Formula	System	Functional	Remark	⁶⁹Ga isotropic hyperfine coupling [MHz]	Dipolar hyperfine coupling T(⁶⁹Ga) (A∥ = A_iso + 2T) [MHz]
α-gallium nitride	Fe_Ga defect, charge 0, spin 5/2, about C3v symmetry, nucleus: Ga with 4 N at 1.95 Å, 3.18 Å from the atom with the most spin, mean of 3 alike	HSE06	the isotropic part lacks core polarization	4.33	1.01